Calculated properties

At the r2SCAN level, rhombohedral MgSn₂As₂ (R3̄m, rhombohedral) shows a ρ_calc of 5.67 g cm⁻³, a cohesive energy per atom of 3.05 eV/atom and a Fermi-level density of states of 0.23 per eV per atom.

According to HSE06, monoclinic AlTaP₂N₆ (C2/c, monoclinic) has a calculated VBM–CBM gap of 2.16 eV.